DFT results

1. Ru7Co3 intermetallic (space group P-6m2, No. 187), Mn_Co (site 1 of 2), 16.7% Mn: LDA (remark: doubtful) total magnetization of the cell 4.857 μ_B
2. zirconium tin selenide Zr2Sn3Se10 (space group C2/m, No. 12): rVV10 lowest zone-centre optic mode frequency (negative when imaginary) 37.61 cm⁻¹
3. Ba2Pt8As (space group Cm): r2SCAN a-axis lattice constant 5.604 Å, lattice parameter b 18.28 Å, unit-cell edge length c 4.258 Å
4. yttrium scandium nitride YSc2N3 (space group Cmcm, No. 63), (100) surface plane, 17.1 Å film: r2SCAN E_surf 1.66 J/m²
5. gold silver tin antimonide Au7AgSn2Sb2 (space group C2/m, No. 12): LDA density of states within about 0.4 eV of the Fermi energy 0.402 states/eV per atom
6. mercury zinc sulfide Hg2Zn3S5 (space group Imm2, No. 44), (010) surface plane, 9.9 Å film: HSE06 electron affinity (EA) 3.92 eV
7. Co1 O6 Sb2 (space group P-31m, No. 162), v_Sb^{0}, 27-atom cell, from the pure elements: revTPSS (remark: not the ground state; doubtful: it includes the strain energy of another functional's geometry) formation energy E_f 7.49 eV
8. Ru3Al2Ge (space group P2/m): PBEsol+DMFT largest persistent d-electron local moment in the paramagnet 0.098 μ_B, largest instantaneous d-electron local moment 1.418 μ_B, ratio of the quasiparticle effective mass to the band mass 1.161